{"compound": "TaSnS3Se", "system": "sheet, +2% biaxial strain in its plane", "method": "rSCAN", "remark": "doubtful", "work function Φ [eV]": 5.51}
{"compound": "ordered Sn0.8Ge0.2SSe", "space_group": "P3m1, no. 156", "method": "PET-OMat-S+D3(BJ) (machine-learned potential)", "lowest optical phonon frequency at Γ (imaginary shown as negative) [cm^-1]": 13.18}
{"compound": "Pd2CeSi2", "space_group": "I4/mmm, no. 139", "lab value": "ordered moment = 0.66 μB (for Ce)", "method": "LDA (VWN)", "density of states at the Fermi energy [states/eV per atom]": 1.129, "maximum local spin moment [Bohr magnetons]": 0.064}
{"compound": "MoZrN2", "space_group": "P-3m1, no. 164", "system": "(11-20) biaxial strain, ε = -1.5%", "method": "r²SCAN+D3(BJ)", "volume [Å³/atom]": 10.8}
{"compound": "ordered Hf0.2Zr0.8O2", "space_group": "R-3m, no. 166", "system": "P = 9 GPa", "method": "PBE", "m_e* [m_e]": 0.84}
{"compound": "TiSn3S7Se", "space_group": "P3m1", "method": "HSE06", "calculated bandgap [eV]": 0.90}
{"compound": "Bi2Se2Te", "system": "2D sheet", "method": "HSE06", "calculated minimum direct band gap [eV]": 1.962}
{"compound": "ZnCd2S3", "space_group": "I-4m2, no. 119", "system": "uniaxial strain ∥ [100]: +3%", "method": "r2SCAN", "hole effective mass (harmonic mean over directions) [m_e]": 0.396, "strain energy per atom [meV per atom]": 3.706, "stress along the uniaxial loading direction (positive for tension) [GPa]": 1.746}
{"compound": "rhombohedral LaOF", "space_group": "R-3m, no. 166", "method": "PBEsol", "static dielectric constant ε_0": 14.3}
{"compound": "PdW", "space_group": "P4/mmm, no. 123", "method": "PBE", "DOS within ~0.4 eV of E_F [states/eV per atom]": 0.820, "arithmetic mean of the Voigt and Reuss shear moduli [GPa]": 109.4, "modulus of elasticity (Hill average) [GPa]": 287.3, "elastic stiffness c11 [GPa]": 523.6, "elastic stiffness c12 [GPa]": 75.68, "elastic stiffness c13 [GPa]": 179.4}
{"compound": "Ge3N4", "space_group": "P31c", "system": "+1% biaxial strain in the (0001) plane, other dimensions held", "lab value": "Ge3N4 (phase not stated): static permittivity = 6.5 (film)", "method": "LDA", "static dielectric constant ε_0": 9.7}
{"compound": "EuSnO2Cl2", "space_group": "P4mm", "method": "r2SCAN", "remark": "doubtful: it includes the strain energy of another functional's geometry", "formation energy from the elements [eV/atom]": -2.12}